Task: estimate the r²SCAN+rVV10 result for the trigonal GeO2 (10-11)/cubic Fe (110) interface (remark: this method missed its lab check).
Answer: static dielectric constant κ of the film's parent bulk crystal perpendicular to the interface 6.07 and bulk high-frequency dielectric constant of the film material along the film normal 3.02

Task: estimate the r²SCAN+rVV10 with HSE06 band edges result for hexagonal VP (10-10) on a trigonal Hf2N2S (0001) substrate (remark: this method failed a lab check: a barrier's change between two metals on one substrate).
Answer: Ec − EF at the interface 0.33 eV and EF − Ev at the interface 1.42 eV

Q: What does r²SCAN+rVV10 with HSE06 band edges give for cubic ZnS (100) on top of cubic MnSe (100)?
A: The valence band offset of ZnS with respect to MnSe is -1.12 eV and the conduction band offset of ZnS with respect to MnSe is 0.09 eV.

Task: estimate the r²SCAN+rVV10 result for the SiO2 (001) (P4_12_12)/fcc Ni (100) interface (remark: this method missed its lab check).
Answer: total (electronic + ionic) out-of-plane dielectric constant of the film 3.86

Task: estimate the r2SCAN result for crystalline NbC deposited on a-ZrO2, with 7 O/nm² at the interface (remark: a learned potential made the glass).
Answer: work function of the metal surface exposed by separating the interface 5.526 eV

Q: What does r²SCAN with HSE06 band edges give for crystalline ScZrN2 deposited on a-HfO2, with 7 O/nm² at the interface (remark: a learned potential made the glass; doubtful)?
A: The EF − Ev at the interface is 1.799 eV.

Task: estimate the r²SCAN+rVV10 result for the hexagonal Pt2Si3 (10-10)/α-Pt2Si (100) interface.
Answer: work of separation (WoS) 2.50 J/m2, shortest film–substrate distance 2.31 angstrom and work function of Pt2Si3 minus that of Pt2Si -0.35 eV

Q: What does r²SCAN with HSE06 band edges give for a film of TiSb2 on 3C-SiC (001) (remark: this method failed its lab check)?
A: The Ec − EF at the interface is 0.50 eV and the EF − Ev at the interface is 1.72 eV.

Task: estimate the r2SCAN result for amorphous Nd2Si2O7 on GaN (remark: a learned potential made the glass).
Answer: dielectric film density 4.816 g/cm3 and electronic dielectric constant of the gate insulator 3.173

Q: What does r2SCAN give for a film of Ir2Si on Si (001), with N segregated at the interface?
A: The γ_int is -0.13 J/m2.

Task: estimate the r²SCAN+rVV10 result for ZrN (110) (rock salt structure) covered by Co (0001).
Answer: interfacial cleavage energy 3.28 J/m2, min(W_sep, 2γ_metal) 3.28 J/m2, contact angle 73 degrees and interfacial spacing d 2.17 angstrom

Task: estimate the r2SCAN result for a film of CoAl on β-Ga2O3 (100).
Answer: γ_int -1.40 J/m2

Q: What does r²SCAN+rVV10 give for the rock-salt PaN (110)/cubic CdS (110) interface (remark: this method failed a lab check: work of separation)?
A: The work of separation (WoS) is 1.68 J/m2.

Task: estimate the r²SCAN+rVV10 with dielectric-dependent hybrid r²SCAN band edges result for chalcopyrite CuAlTe2 (110) on top of zinc-blende ZnTe (110) (remark: this method missed its lab check).
Answer: conduction band offset of CuAlTe2 with respect to ZnTe 0.25 eV

Q: What does r²SCAN+rVV10 with HSE06 band edges give for cubic CsF (100) on top of cubic PbSe (100)?
A: The valence band offset of CsF with respect to PbSe is -4.03 eV.

Task: estimate the r²SCAN+rVV10 result for the orthorhombic Ag2SiO3 (001)/orthorhombic Ca3GeO (100) interface.
Answer: work of separation (WoS) 3.48 J/m2, shortest film–substrate distance 2.25 angstrom and interface dipole 1.78 eV

Q: What does r²SCAN+rVV10 give for I-42d CuInTe2(103) on I-42d CuGaTe2(103), fit 2?
A: The interfacial separation energy per unit area is 1.28 J/m2, the shortest cross-interface distance d_min is 2.55 angstrom and the interface dipole is -0.26 eV.

Q: What does r²SCAN with HSE06 band edges give for crystalline Mo3WN4 on amorphous HfO2 with 7 O/nm² between them (remark: a learned potential made the glass; doubtful)?
A: The EF − Ev at the interface is 2.704 eV.

Task: estimate the r²SCAN+rVV10 result for AlN (10−10) (wurtzite structure) covered by RuAl (110).
Answer: interfacial spacing d 2.02 angstrom

Task: estimate the a dielectric-dependent hybrid+SOC result for the PbHfO3/Sr0.5Ca0.5Zr0.25Hf0.75O3 heterojunction, (001) orientation, at the in-plane lattice constant of PbSnO3.
Answer: valence band offset of PbHfO3 with respect to Sr0.5Ca0.5Zr0.25Hf0.75O3 1.222 eV, calculated energy gap of PbHfO3 3.543 eV and calculated energy gap of Sr0.5Ca0.5Zr0.25Hf0.75O3 6.317 eV

Q: What does r²SCAN+rVV10 give for the cubic TiIr3 (111)/hexagonal Sm (0001) interface?
A: The work of separation (WoS) is 3.98 J/m2, the shortest film–substrate distance is 2.67 angstrom and the work function of TiIr3 minus that of Sm is 1.65 eV.

Q: What does r²SCAN with hybrid band edges give for the a-SiO0.44N1.04–GaN interface (remark: a learned potential made the glass)?
A: The hole injection barrier is 0.075 eV.

Task: estimate the r²SCAN+rVV10 result for the tetragonal NbP (101)/monoclinic AlNbO4 (110) interface.
Answer: shortest film–substrate distance 2.08 angstrom and interface dipole 0.30 eV

Q: What does r²SCAN+rVV10 with HSE06 band edges give for a SnSe/BiOI heterobilayer (remark: unreliable, as it has next to no gap; this method failed a lab check: barrier for holes)?
A: The valence band offset of BiOI with respect to SnSe is -2.111 eV.

Q: What does r²SCAN+rVV10 with HSE06 band edges give for F-43m GaN(110) on F-43m SiC(110) (remark: this method missed its lab check)?
A: The conduction band offset of GaN with respect to SiC is -0.09 eV.
When the interface of SiC with GaN is measured, the conduction band offset is 0.62 eV (in size, on 6H-SiC, type-II).

Task: estimate the r²SCAN+rVV10 result for Ir(001) on PtSi(111) (MnP structure) (remark: this method failed its lab check).
Answer: interfacial cleavage energy 4.24 J/m2, min(W_sep, 2γ_metal) 4.24 J/m2 and contact angle 79 degrees

Task: estimate the r²SCAN+rVV10 result for the TaC (100)–single-layer SnS interface (remark: the sheet didn't stay whole).
Answer: energy per unit area to separate the interface into unrelaxed slabs 0.833 J/m2, height of the monolayer above the substrate surface 2.881 angstrom, contact work function 3.673 eV and VL shift on addition of the two-dimensional layer -0.032 eV

Q: What does HSE06 with r²SCAN's spin-orbit shift give for a PtTe2/MoS2 heterobilayer?
A: The calculated energy gap of MoS2 is 2.074 eV and the calculated energy gap of PtTe2 is 0.646 eV.

Task: estimate the r²SCAN+rVV10 result for the hexagonal MoN (10-10)/tetragonal ZrO2 (001) interface (remark: this method failed a lab check: work of separation).
Answer: work of separation (WoS) 2.52 J/m2

Task: estimate the r²SCAN+rVV10 with HSE06 band edges result for tetragonal Rb2HgO2 (001) on top of cubic BAs (110).
Answer: valence band offset of Rb2HgO2 with respect to BAs 0.02 eV and conduction band offset of Rb2HgO2 with respect to BAs 1.66 eV

Task: estimate the r²SCAN+rVV10 with HSE06 band edges result for tetragonal AgAuF4 (100) on top of tetragonal SnO (001).
Answer: valence band offset of AgAuF4 with respect to SnO -1.19 eV and conduction band offset of AgAuF4 with respect to SnO 0.87 eV

Task: estimate the r²SCAN+rVV10 with HSE06 band edges result for chalcopyrite MgGeP2 (110) on top of cubic CdTe (100).
Answer: valence band offset of MgGeP2 with respect to CdTe -0.29 eV and conduction band offset of MgGeP2 with respect to CdTe 0.50 eV